Within RPBE//rev-vdW-DF2, the reaction SiH2I2* → SiHI2* + H* on Si-terminated tetragonal MoSi2(112) precovered with 3.6 (Cp) per nm² (1.65 nm² surface supercell) (remark: not checked against measurements; the layer rearranges into a higher form than its reference, and a lower one may exist; the search may have missed a lower arrangement of the layer) is found to have a reaction energy (each species adsorbed separately) of 1.12 eV. SiClOCH3* ⟶ SiOCH3* + Cl* on the Si-terminated ZrSi2(021) surface (c < a < b) was studied in rev-vdW-DF2 (remark: not checked against measurements), where its reaction energy (each species adsorbed separately) equals -0.75 eV.